Computed values

* ordered MgSe0.75S0.25 (space group Pmn21): GW (G0W0 from r2SCAN) computed Eg (direct) 4.85 eV, renormalisation factor Z at the valence-band maximum 0.79, quasiparticle renormalization factor Z at the CBM 0.83, computed fundamental gap including spin–orbit effects 4.76 eV, computed direct band gap with SOC 4.76 eV
* intermetallic LaMg4Ag5 (space group P4/mmm): r2SCAN real part of the dielectric function at 633 nm -14, imaginary part of the dielectric constant at a wavelength of 633 nm 16
* CaPt7Sb2P2 (space group I4/mmm): r2SCAN N(EF) including spin-orbit coupling 0.47 per eV per atom
* RbSb3Se5 (space group P21/c): r2SCAN+rVV10 shifted to the HSE06 gap computed excess of the optical onset over the energy gap 0.04 eV, photon energy at which the direct absorption coefficient reaches 10 μm⁻¹ 2.16 eV, α_dir(589 nm) 7.2 per μm, η_max of an ideal 0.5 μm thick solar cell (direct transitions only) 26.3 %
* Sr3CeTh2P6 (strontium cerium thorium phosphide) (space group C2/m): r2SCAN+rVV10 ⟨V_Bader⟩(Sr) 19.4 Å3, ⟨V_Bader⟩(Ce) 20.1 Å3, ⟨V_Bader⟩(Th) 22.4 Å3, ⟨V_Bader⟩(P) 33.7 Å3
* intermetallic Ti3Zn2Al4 (space group C2/m): r2SCAN C46 7.9 GPa
* intermetallic Ca2YGa8 (space group Immm): r2SCAN crystal density 5.30 g/cm^3
* intermetallic Tb5NiPb3 (space group P63/mcm): r2SCAN n(Tb 5d) per atom summed over filled states 2.0, band center ε_5d − EF of occupied Tb states -1.94 eV, n(Ni 3d) per atom summed over filled states 8.9, band center ε_3d − EF of occupied Ni states -2.06 eV, n(Pb 6s) per atom summed over filled states 1.5, band center ε_6s − EF of occupied Pb states -8.85 eV
* K2U3SnS8 (potassium uranium tin sulfide) (space group R3m): r2SCAN+rVV10 hole effective mass in the ab plane 5.7 m₀
* Ti2NiGa2 (space group P4/mbm): r2SCAN interband ε2 averaged over 800–2500 nm 33
* intermetallic La3Pt2ZnIn3 (space group P-62m): r2SCAN principal EFG component Vzz at the La site -7.92 ×10²¹ V/m², electric field gradient asymmetry η at the lanthanum nucleus 0.35, La quadrupolar coupling constant CQ (absolute value) 39.4 MHz, highest La NQR frequency 8.34 MHz, principal EFG component Vzz at the Zn site -1.56 ×10²¹ V/m², electric field gradient asymmetry η at the zinc nucleus 0.00
* TiTaSe (space group P4/nmm): r2SCAN+rVV10 imaginary part of the interband dielectric function at 0.5 eV 23, imaginary part of the interband dielectric function at 0.75 eV 17, imaginary part of the interband dielectric function at 1 eV 32, imaginary part of the interband dielectric function at 1.25 eV 24, imaginary part of the interband dielectric function at 1.5 eV 14, imaginary part of the interband dielectric function at 2 eV 13
* K3Mg2NpS6 (space group C2/m): r2SCAN E_hull 47 meV per atom, energy of cohesion 3.93 eV atom⁻¹, crystal density 3.46 g/cm^3, formation energy with SOC -1.604 eV atom⁻¹
* intermetallic CuAgZn5 (space group P4/mmm): r2SCAN real part of the dielectric function at 633 nm -14, imaginary part of the dielectric constant at a wavelength of 633 nm 7.4
* La2AgGaSe5 (space group Cmc21): r2SCAN+rVV10 C44 20.7 GPa, C55 37.0 GPa, C66 26.8 GPa
* ScCrV2O6 (space group P1): HSE06 computed Eg (direct) 2.84 eV